Calculated properties

* AsBa2Ge3Ru4 [No. 38]: DFT-r2SCAN imaginary part of the dielectric constant due to interband transitions at 3 eV 11, imaginary part of the dielectric constant due to interband transitions at 5 eV 5.9
* BCsNa2Se3 [No. 59]: r²SCAN+rVV10 shifted to the HSE06 gap real part of the refractive index for E ∥ a at 589 nm 2.18, real part of the refractive index for E ∥ b at 589 nm 1.90, real part of the refractive index for E ∥ c at 589 nm 2.19
* GeN2SnV4 [No. 187]: DFT-r2SCAN DOS at E_F 0.66 per eV per atom
* Cs3TlPu2Cl9 [C2/m]: r²SCAN+U J_s 0.23 T, spin polarization P at the Fermi energy 100 %
* FePPd5 [No. 123]: DFT-r2SCAN DOS at E_F 0.26 per eV per atom
* MgV4Ir5 [P4/mmm]: DFT-r2SCAN DOS at E_F 0.68 per eV per atom
* CaCl9Mn2Rb3 [No. 164]: r²SCAN+U+rVV10 average QTAIM charge of Rb 0.89 e, average QTAIM charge of Ca 1.57 e, average QTAIM charge of Mn 1.47 e, average QTAIM charge of Cl -0.80 e
* MnNbTi [No. 107]: DFT-r2SCAN average QTAIM charge of Ti 1.02 e, average QTAIM charge of Nb 0.00 e, average QTAIM charge of Mn -1.02 e
* Ti4AuSbN2 [P-6m2]: DFT-r2SCAN calculated E_g^SOC 0.00 eV
* AlTi7 [No. 225]: DFT-r2SCAN average Bader volume per Ti atom 16.3 Å3, average Bader volume per Al atom 22.7 Å3
* CuMg4Sr [No. 51]: DFT-r2SCAN absolute value of eQV_zz/h at the copper nucleus 5.19 MHz, max. NQR freq. (Cu) 2.93 MHz
* Cs2CaCdBi2 [P-4m2]: r²SCAN+rVV10 absolute value of eQV_zz/h at the bismuth nucleus 597 MHz, max. NQR freq. (Bi) 95.8 MHz